| compound | space group | method | computed bandgap [eV] |
|---|---|---|---|
| CdIr₂Sn₂ | P3̄m1, No. 164 | DFT-r2SCAN | 0.00 |